First-principles data

orthorhombic Mg5Si2N6 (No. 21) / MPB, on r2SCAN with the gap of HSE06 / lower wavelength bound of a waveguide's anomalous-dispersion regime 661 nm
monoclinic W4Zn4Na2SiO16F6 (No. 12) / r2SCANh, of the electrons alone, at long wavelengths / refr. index 1.886 / birefringence Δn 0.280